Compound; Space group; Case; Method; Remark; Result
CdTe; F-43m; coherent twin boundary on (111), a rotation twin, with 2×10²⁰ free holes per cm³; r2SCAN; not checked against measurements; fault energy per unit area 4.7 mJ/m²
a-InGaZnO (In:Ga:Zn = 2:1:1); -; "O atom (bonded to 3 In and 1 Ga; 2.45 Å from the defect) at interstitial H (charge +1; as a hydroxyl; nearest metals Zn at 2.5 Å, Ga at 2.5 Å, In at 2.6 Å, Ga at 2.7 Å and In at 2.8 Å)"; r2SCAN; "not checked against measurements; a learned potential made the glass; without the cell's charged background, about 0.2 eV higher per unit of positive charge; with the core hole its sign may differ"; "O 1s binding energy shift without final-state effects, relative to the O average in the defect-free film -0.39 eV; O 1s binding energy shift in the initial-state approximation, relative to the same atom without the defect -0.08 eV"
clean Co(0001) surface; -; tricarbonyl(2,3-dimethylbutadiene)ruthenium adsorbed, simulation cell cross-section 0.84 nm²; RPBE//r²SCAN+rVV10; not checked against measurements; molecular adsorption energy (negative if bound) 0.07 eV
Ru; P6_3/mmc, No. 194; randomly placed interstitial O atoms, 6.2 defects per 100 lattice sites; PBEsol; -; "calculated density 12.2 g cm⁻³; volumetric strain with respect to the ideal crystal with an equal number of sites (error bar of at least 0.5 percentage points) 4.8 %"
pair of neutral Rb and Hg atoms in vacuum; -; lowest electronic state found, head-on collision, vs. center-of-mass energy; scalar-relativistic ωB97M-V; not checked against measurements; "classical turning point at 1 eV 2.682 Å; classical turning point at 3 eV 2.309 Å; classical turning point at 10 eV 1.885 Å; classical turning point at 30 eV 1.548 Å; classical turning point at 100 eV 1.226 Å; classical turning point at 300 eV 0.969 Å"
dissociative attachment of a free electron to NbOBr3 (gas phase, products NbOBr2⁻ and Br); -; -; r²SCAN-D4//ωB97X-D3(BJ); not checked against measurements; 0 K thermochemical threshold energy 1.80 eV
gas-phase reaction TaF4(NHtBu) → TaF4 + NHtBu; -; -; r²SCAN-D4//PBE0-D3(BJ); not checked against measurements; bond dissociation enthalpy at 298 K 370.6 kJ mol⁻¹
Si(100)-(2×1):H with one H on each dimer atom; -; "etch step (*O)(*Si)(*SiH)SiH + H(g) → (*O)(*Si)SiH2 + *SiH• (H• breaking the Si-Si dimer bond; O inserted in one of its back bonds), 1.18 nm^2 surface supercell"; HSE06-D3(BJ)//r²SCAN+rVV10; not checked against measurements; reaction energy ΔE_r from the isolated reactants to the product -1.36 eV